[PET-OMat-S (machine-learned potential)] RbKO (R-3m) (remark: doubtful: it relaxed to a cell whose proportions differ from the given one's by over 8%): elastic constant C44 = 16.36 GPa, Poisson's ratio (Voigt–Reuss–Hill average) = 0.276, isotropic aggregate VP = 2.925 km/s, vt (polycrystal) = 1.627 km/s, Debye characteristic temperature from elastic data = 183.2 K
[r2SCAN meta-GGA] CaAg2GeS4 (I222): unit-cell edge length a = 6.846 Å, unit cell dimension b = 7.150 Å, lattice constant c = 7.152 Å, mass per unit volume = 4.332 g/cm3, mean NN distance = 2.377 Å